r2SCAN+rVV10//rev-vdW-DF2 gives AlI adsorbed on the mixed aluminum/rhodium-terminated (110) face of RhAl already covered with 13.8 fluorine atoms per square nanometer (1.01 nm² surface supercell) (remark: the same calculation in rev-vdW-DF2 missed its lab check on clean surfaces; the surface itself rearranges; the layer rearranges into a lower form than its reference; an adsorbed state may be short-lived; may include a further rebuilding of the surface; the layer is metastable) an adsorption energy, with more negative values meaning stronger binding of -4.99 eV and a ΔΔE_ads vs. clean surface (positive = weaker binding) of -1.37 eV.
rev-vdW-DF2//r2SCAN+rVV10 gives the etch step CH3Cl(g) → CH3 (on 1 O) + Cl (on 1 Ti), with the surface's Ti-O parted (CH3Cl breaking its C-Cl bond) on bare anatase TiO2(001) (1.28 nm² cell) (remark: not checked against measurements; the surface is metastable, as it has a lower form) a binding energy of the reactant on the surface before reaction (negative if bound) of -0.51 eV and an energy of the product relative to the separated reactants of -1.27 eV.
r2SCAN on r2SCAN+rVV10 geometries predicts that the reaction Sn-O + NH3 → Sn-NH2 + H-O of one molecule with one Sn-O bond in non-crystalline ZnSnO3 (minimum over the sampled bonds of this type) (remark: barely checked against measurements; a learned potential made the glass; probably about 0.2 eV too low, to judge by coupled cluster on molecules; the search is unsure in glasses with a metal; the attacked bond doesn't fully break; includes a lasting rearrangement of the glass; a higher saddle may lie on the way) has a saddle-point energy (isolated molecule + pristine glass taken as zero) of 1.36 eV.
HSE06 on r2SCAN geometries gives S_P at the P core of the Lomer edge dislocation in cubic InP (indium phosphide) (F-43m) (Burgers vector 1/2⟨110⟩, line along ⟨110⟩, glide plane (001), core structure: 5/7 ring, one defect per 16.7 Å of line) (remark: the same calculation in r2SCAN missed its lab check in Si; includes the potential of a charged line, which depends on the cell; the crystal between the cell's cores is strongly sheared) a binding energy to the dislocation (positive = attractive) at a Fermi level 0.44 eV above the VBM of 0.19 eV and a binding energy to the dislocation (positive = attractive) at a Fermi level 0.91 eV above the VBM of 0.19 eV.
HISS predicts that an Au atom occupying an Al lattice site in α-aluminum oxide (R-3c) (spin magnetic moments of 0 and 1 μB in charge states +2 and +1, respectively) (remark: this method missed its lab check) has a trap level E_t − E_v (2+/+) of 2.30 eV and a trap depth E_c − E_t (2+/+) of 7.14 eV.
PBEsol ΔSCF on r2SCAN+rVV10 geometries predicts that a surface Hf atom (bonded to 6 O, and to N of the adsorbate; 1.8 Å below the adsorbate-free surface's top heavy atom) beside the adsorbed product of the step O-Sn(NMe2)3* + H2O → O-Sn(NMe2)2(OH)* + HNMe2 (earlier: Sn(NMe2)4 binds at O-H and loses NMe2 as HNMe2) on hydroxylated (-111) surface of monoclinic HfO2 with 2.3 terminal and 2.3 bridging OH groups per nm² (adsorbed at a surface density of 0.76 × 10¹⁴ per cm²) (remark: its lab check passed, but had no case like this; its calibration, in a metal, may not carry over; the product may have lower forms; less sure for a transition metal in a compound) has a Hf 4f7/2 binding energy (referenced to the vacuum level of the adsorbate-free surface, calibrated to one measured line) of 21.04 eV.
HSE06 on r2SCAN+rVV10 geometries predicts that a bilayer of GaSe-type Ga2SSe (S-Ga-Ga-Se from the bottom) on GaS in AbbA CaaC stacking (site order bottom to top, uppercase = anion, coherently strained layers) (remark: not checked against measurements) has a computed band gap of 2.80 eV.
optB86b-vdW on r2SCAN geometries predicts that a Be atom occupying a Rh lattice site in orthorhombic RhSi (rhodium silicide) (Pnma) (chemical-potential range limited by precipitation of the pure elements or by vacancies forming spontaneously, without other compounds as competing phases) (remark: not checked against measurements) has a solution energy of Be under Rh-rich conditions, relative to bulk Be of 2.09 eV and a solution energy of Be under Si-rich conditions, relative to bulk Be of 0.52 eV.
harmonic transition-state theory on RPBE//rev-vdW-DF2 gives H2O2* → OOH* + H* on Rh(111) already carrying 9.9 × 10¹⁴ CO/cm² (1.01 nm² surface supercell) (remark: the reactant is unbound in this method, so this means little) a decadic logarithm of the forward rate coefficient in s⁻¹ at 200 °C of 1.7, a decadic logarithm of the forward rate coefficient in s⁻¹ at 300 °C of 3.6 and a decadic logarithm of the forward rate coefficient in s⁻¹ at 400 °C of 4.9.
HSE06 + transition-state theory with r2SCAN prefactors gives an O vacancy in amorphous In-Ga oxide (In:Ga = 3:1) (mean over sites) (remark: a learned potential made the glass; not checked against measurements; leaves out hops that are too fast for the theory, which lowers the mean) a log₁₀ Γ_v (Γ_v in s⁻¹), minimum-barrier vacancy hop, charge +2, T = 100 °C of 5.8.
r2SCAN meta-GGA predicts that an O atom (bonded to 3 In at 2.07 to 2.11 Å) in amorphous indium-zinc oxide (2:1 In:Zn) (no defects, quench #4) (remark: such values missed their lab check; a learned potential made the glass) has a ¹⁷O C_Q of 5.20 MHz and a quadrupolar asymmetry parameter η_Q of 0.31.
r2SCAN with half a core hole predicts that an O atom (neighbours Zn at 1.91 Å (which has 4 O), In at 2.09 Å (5 O), In at 2.11 Å (5 O); 2.46 Å from the defect) at an O vacancy (charge 0; the missing O was bonded to 2 In and 1 Ga; nearest metals Ga at 1.5 Å, In at 1.7 Å, In at 2.5 Å, Ga at 2.8 Å and Zn at 3.1 Å) in amorphous oxide with a metal composition of In:Ga:Zn = 2:3:1 (1 eV line broadening, absolute energy scale set by the measured peak of ZnO) (remark: such values missed their lab check; a learned potential made the glass) has an oxygen K-edge XAS onset (0.25 Mb cross-section threshold) of 531.43 eV, a spectral centroid E_c of the oxygen K-edge absorption in the range 528 to 548 eV of 538.38 eV, an O K-edge XAS peak position (1st of 5 peaks) of 533.6 eV, an energy of the 2nd of 5 peaks in the O K-edge XANES of 537.0 eV, an energy of the 3rd of 5 absorption maxima at the oxygen K edge of 539.4 eV and an O K-edge XANES peak energy (peak 4 of 5) of 544.3 eV.
r2SCAN meta-GGA gives an O atom (bonded to 1 In, 1 Ga and 1 Zn; to 1 In, 1 Ga and 2 Zn without the defect; 2.93 Å from the defect) at an O vacancy with one H 2.8 Å away (charge -1; as H on metal; the missing O was bonded to 2 Ga and 2 Zn; the metals nearest to the vacant site are Ga at 1.5 Å, Ga at 1.6 Å, Zn at 2.5 Å, Zn at 2.8 Å and Ga at 3.6 Å) in a-InGaZnO4 at a low density of 5.24 g/cm³ (remark: such values missed their lab check; a learned potential made the glass; metals trap two of the electrons, and in HSE06 such forms are almost never as stable as charge +1) a ¹⁷O C_Q of 4.37 MHz and a quadrupolar asymmetry parameter η_Q of 0.49.
HSE06 hybrid DFT predicts that a vanadium atom occupying a Hf lattice site in hafnon (hafnium silicate) (charge -2, spin 3/2, about C2v symmetry, nucleus: O with 1 Si at 1.60 Å, 1 V at 2.12 Å and 1 Hf at 2.16 Å, 2.12 Å from the atom with the most spin, mean of 2 alike) has a ¹⁷O principal hyperfine coupling constant (smallest in magnitude) of 3.92 MHz, an oxygen-17 hyperfine interaction tensor eigenvalue with the middle absolute value of 4.04 MHz, a largest-magnitude principal value of the ¹⁷O hyperfine tensor of 4.51 MHz and a core contribution to the ¹⁷O Fermi contact term of 0.01 MHz.
G0W0@ωB97X-D3(BJ)//ωB97X-D3(BJ) gives gaseous Pd(OAc)2 (name: bis(acetato)palladium) (remark: not checked against measurements) a BE of occupied level 1 (levels counted from the highest, degeneracies grouped) of 9.7 eV, a BE of occupied level 2 (levels counted from the highest, degeneracies grouped) of 10.0 eV, a BE of occupied level 3 (levels counted from the highest, degeneracies grouped) of 10.3 eV, a BE of occupied level 4 (levels counted from the highest, degeneracies grouped) of 11.0 eV, a BE of occupied level 5 (levels counted from the highest, degeneracies grouped) of 11.0 eV and a BE of occupied level 6 (levels counted from the highest, degeneracies grouped) of 11.6 eV.
r2SCAN-D4/SMD//B3LYP-D4 gives the aqueous oxidation of the Si-Ge bond of Si(OH)3-Ge(GeH3)3 (a cluster model of SiGe) by peracetic acid (3 further explicit waters, etchant at 1 mol/L, multistep oxidation) (remark: this method missed its lab check; the change with temperature is unreliable; ωB97M-V's barriers for Ge and SiGe are far above those from measured etch rates) a log10 k (Eyring, per bond, k in s⁻¹, 80 °C, 1 M etchant) of 2.7.
RPBE//rev-vdW-DF2 predicts that CH3OH* → CH3O* + H* on Mo(110) already carrying 7.1 × 10¹⁴ CO/cm² (1.12 nm² surface supercell) (remark: the barrier may be too high, as the path starts above the reactants' lowest state; any barrier to entering the layer is left out) has a TS energy vs. gas-phase reactant of 0.17 eV.
HSE06 hybrid DFT predicts that La,Si-codoped polar orthorhombic (Pca2_1) HfO2 with La on 12.5% and Si on 6.25% of the cation sites and compensating vacancies on 3.12% of the O sites (stress-free, one Hf26La4Si2O62 SQS, monodomain, 1 = long axis, 3 = polarization direction with fluorite as the nonpolar reference) (remark: not checked against measurements) has a stress-form piezoelectric constant (e33) of -0.65 C m⁻², a stress-form piezoelectric constant (e31) of -1.00 C m⁻², a stress-form piezoelectric constant (e32) of -0.44 C m⁻², a stress-form piezoelectric constant (e15) of 0.38 C m⁻² and a stress-form piezoelectric constant (e24) of 1.18 C m⁻².
HSE06 hybrid DFT gives N on Si's site near the interface of pseudomorphic Si0.75Ge0.25 on Si(001) (7.2 Å from interface 1 on the Si side) (remark: one site in one model; shallow levels aren't counted) an energetically favoured charge state with E_F at the top of the Si0.75Ge0.25 valence band of 1 e and a favored charge state under n-type-limit conditions, E_F = E_C of Si0.75Ge0.25 of -1 e.
r2SCAN meta-GGA predicts that an In vacancy near the interface of pseudomorphic In0.5Ga0.5As on InP(001) (5.1 Å into the In0.5Ga0.5As from interface 1, at a site bonded to 4 As) (remark: one site in one model; the defect moves or rebonds away from this site; the same calculation in HSE06 missed its lab check) has an effective correlation energy U_eff at charge state -1 of 0.21 eV.
r2SCAN meta-GGA gives Ga on Mg's site next to interstitial H in MgO (Fm-3m) (charge 0, C3v symmetry, local vibrational mode: the 2nd highest of 2, a bend or wag of H across its bond to Ga, 2-fold degenerate) a fraction of the mode's kinetic energy localized on the defect's H atom of 0.90 and a mode KE fraction on one nearby O of 0.03.
r2SCAN+rVV10//rev-vdW-DF2 gives dissociation of adsorbed cyclo[CH(SiI3)CHCHCHCH] into adsorbed Cp and adsorbed SiI3 on Mo/Si-terminated tetragonal MoSi2(110) (remark: not checked against measurements) a reaction energy with each species adsorbed separately of -0.96 eV.
PBEsol on HSE06 geometries gives interstitial H (charge +1; 2.8 Å into the amorphous SiO2 from the SiO2/Hf0.5Zr0.5O2 interface nearest the channel's lower face; nearest its centre are H at 0.0 Å, O at 1.0 Å and O at 1.8 Å) in a stack of Hf0.5Zr0.5O2/SiO2/(001) Si heterostructure (remark: atoms' shifts narrowly missed their lab check; one small model of the interface) an initial-state contribution to the defect-induced O 1s binding-energy shift of an atom 1.0 Å from the defect's center of 2.02 eV, an initial-state contribution to the defect-induced O 1s binding-energy shift of an atom 1.8 Å from the defect's center of 0.77 eV, an initial-state contribution to the defect-induced Si 2p binding-energy shift of an atom 2.3 Å from the defect's center of 0.81 eV, an initial-state contribution to the defect-induced O 1s binding-energy shift of an atom 2.5 Å from the defect's center of 0.52 eV, an initial-state contribution to the defect-induced Si 2p binding-energy shift of an atom 2.7 Å from the defect's center of 0.32 eV and an initial-state contribution to the defect-induced O 1s binding-energy shift of an atom 2.7 Å from the defect's center of 0.36 eV.
LAK on r2SCAN geometries gives a Ga atom (with a share of the trapped electrons; neighbours O at 1.90, 1.90 and 1.95 Å; nearest metal Ga at 2.56 Å; 1.46 Å from the defect) at an O vacancy with one H 2.9 Å away (charge -1; as H on metal; the missing O was bonded to 3 Ga; the metals nearest to the vacant site are Ga at 1.5 Å, Ga at 1.6 Å, Ga at 2.1 Å, Ga at 3.1 Å and Ga at 3.5 Å) in amorphous Ga-Zn oxide (Ga:Zn = 5:1) (remark: such values missed their lab check; a learned potential made the glass; metals trap two of the electrons) a C_Q(⁷¹Ga) of -15.9 MHz and a quadrupolar asymmetry parameter η_Q of 0.69.
r2SCAN+rVV10 with HSE06 band edges gives a Te atom occupying a Se lattice site in rock-salt lead selenide (Fm-3m) (optimal growth conditions for doping, Te at -0.97 eV and Se at -1.33 eV on a chemical-potential scale where the pure elements are 0) (remark: not checked against measurements) an energy of formation for net charge 0 with the electron chemical potential at the VBM of 0.14 eV and a defect formation energy at mid-gap of 0.14 eV.
HSE06 on r2SCAN geometries gives a Zn atom (bonded to 4 O; 2.37 Å from the defect) at interstitial H (charge +1; as a hydroxyl; nearest metals Zn at 2.4 Å, Zn at 2.4 Å, Zn at 2.4 Å, Zn at 2.7 Å and Ga at 2.7 Å) in amorphous gallium-zinc oxide (1:1 Ga:Zn) (remark: such values missed their lab check; a learned potential made the glass) a QCC C_Q for Zn-67 of -29.9 MHz.
DD-PBE0 on r2SCAN geometries predicts that an extra gold atom in organosilicate glass (SiCOH) in which every Si bears one methyl group (charge state 0, averaged over the lowest-energy site in each cell) (remark: not checked against measurements; the glass is a bond-switching model) has an insertion energy relative to an isolated Au atom of 0.38 eV.
ωB97M-V/SMD//B3LYP-D4 gives the aqueous cleavage of the Ti-N bond of Ti(OOH)(OH)2-NHTi(OH)3 (a cluster model of titanium nitride in peroxide) by HF2⁻ (extra explicit waters: 3, etchant: 1 M, path: new group binds to the metal first) (remark: this method missed its lab check; includes the metal's uptake of water; the metal may hold too few waters; forms with a further bridge, which can be much lower, were left out) a ΔE_el(separated reactants → reactant complex) of -97.9 kJ mol⁻¹, an electronic energy ΔE of the first TS (formation of the titanium-fluorine bond) with the isolated reactants as zero of -94.8 kJ mol⁻¹, a ΔE_el of the intermediate vs. separated reactants (scissile bond intact, new non-aqua ligand on the metal) of -133.8 kJ mol⁻¹ and a ΔE_el(separated reactants → product complex) of -205.7 kJ mol⁻¹.
optB86b-vdW on r2SCAN geometries predicts that vacancy-mediated migration of Hf in hexagonal MoC (molybdenum monocarbide) (P-6m2) (Mo sublattice, paired with V_Mo, rich limits at the elemental references or the onset of spontaneous vacancy formation, other compounds not considered) (remark: the same calculation in r2SCAN missed its lab check; diffusion in real samples may be far faster) has an activation energy for diffusion including vacancy formation in the molybdenum-rich limit of 8.75 eV and an activation energy for diffusion including vacancy formation in the carbon-rich limit of 8.30 eV.
rev-vdW-DF2 predicts that the reaction AlH(CH3)2Cl* → Al(CH3)2Cl* + H* on Al/Ru-terminated RuAl(110) (remark: the saddle is mainly another motion than the bond's breaking; further bonds break past the saddle) has a d(Al–H) at the transition state for the bond being cleaved of 2.26 angstrom, a transition-state imaginary-mode wavenumber with immobile slab atoms, sign dropped of 13 1/cm, a net charge on the adsorbate at the saddle point (Bader partitioning) of -0.45 e and a ZPE correction to E_a,fwd of -0.01 eV.
PBE0-D3(BJ)//ωB97X-D3(BJ) gives the prereactive complex in the gas-phase abstraction reaction of RhCl(CO)2 with GeH3 forming Rh(CO)2 and GeH3Cl (S = 1/2) (remark: not checked against measurements) a ΔH_298 with respect to the isolated reactants of -147.5 kJ mol⁻¹.
ωB97M-V/SMD//B3LYP-D4 gives the OH⁻-mediated aqueous cleavage, with N(CH3)4⁺, of the Si-Si bond of Si(OH)-Si at a cage corner, in a ten-atom silicon cluster model capped with H mimicking a (111) face (3 additional explicit water molecules, 1 M preassociated etchant, direct pathway without adduct formation) (remark: this method missed its lab check; the change with temperature is unreliable; a lower path may exist) a Δ‡G at 80 °C (greatest increase from the reactants or any preceding local minimum) of 69.5 kJ mol⁻¹ and a log10 of the pseudo-first-order Eyring rate constant per bond in s⁻¹ at 80 °C and 1 mol/L preassociated etchant of 2.6.